{"formula": "Bi2CaSc", "sg": "#166", "xc": "GGA-PBEsol", "DOS within ~0.4 eV of EF [states/eV per atom]": 0.584}
{"formula": "CNi6Zn2 (111)", "sg": "#225", "case": "thickness t = 16.6 Å", "xc": "r2SCAN+rVV10", "surface energy γ [J/m^2]": 2.47}
{"formula": "BaBiO3 (barium bismuth oxide)", "sg": "#146", "case": "neutral missing bismuth atom (v(Bi)) (site 1 of 2), cell size N_atoms = 30", "xc": "GGA-PBEsol", "remark": "doubtful", "total magnetic moment per cell [μB]": 0.126, "largest local spin magnetic moment μ_spin [μB]": 0.459}
{"formula": "CoSb2O6", "sg": "P-31m", "case": "neutral Co-on-Sb antisite, 27-atom cell, from the pure elements", "xc": "GGA-PBEsol", "remark": "not the ground state", "formation enthalpy [eV]": 2.17}
{"formula": "NiPt (11-20)", "sg": "#156", "case": "thickness t = 4.0 Å", "xc": "GGA-PBEsol", "calculated band gap [eV]": 0.00, "expt.": "bulk Pt0.5Ni0.5 (alloy, disordered fcc, Fm-3m): band gap = 0 eV (a metal, no gap)"}
{"formula": "Sc2Co2Zn", "sg": "Immm", "case": "(100) surface, 9.8 Å film", "xc": "GGA-PBEsol", "surface energy γ [J/m^2]": 1.87}
{"formula": "MoSTe", "sg": "#186", "case": "nitrogen substituting for sulfur (N(S)), substitution level 1/8", "xc": "HSEsol", "remark": "doubtful", "total magnetic moment per cell [μB]": 0.500, "largest local spin magnetic moment μ_spin [μB]": 0.121}
{"formula": "AlAsSSi", "case": "indium substituting for aluminum (In(Al)) in a sheet, substitution level 1/12", "xc": "PBEsol+D3(BJ)", "remark": "doubtful", "E_vac − E_VBM [eV]": 5.79}
{"formula": "SbSc2Se", "sg": "#59", "xc": "GGA-PBEsol", "heat of formation [eV per atom]": -1.32}
{"formula": "ClCuI2", "sg": "#11", "xc": "r²SCAN", "Debye temperature derived from elastic moduli [K]": 154.7}
{"formula": "K2CuNiF6", "sg": "I4/mmm", "xc": "vdW-DF", "remark": "doubtful: the result may have an error that comes from the set-up or the analysis", "calculated widest band gap in the vicinity of the Fermi level [eV]": 0.294}
{"formula": "Sc6SiSe5", "sg": "C2/m", "xc": "r²SCAN", "heat of formation [eV per atom]": -1.72}